DFT results

According to HSE06, N on O's site in amorphous Ga-Zn oxide (Ga:Zn = 5:1) (remark: a learned potential made the glass; not checked against measurements, and a related check on crystals missed; a single hole may be bound too weakly) has a spread (standard deviation) of the effective U across sites of 0.50 eV.
According to HSE06 (relaxed in HSE06), O interstitial in amorphous In-Zn-O (In:Zn = 1:5) (remark: a learned potential made the glass; not checked against measurements, and a related check on crystals missed) has a spread (standard deviation) of the effective U across sites of 0.31 eV.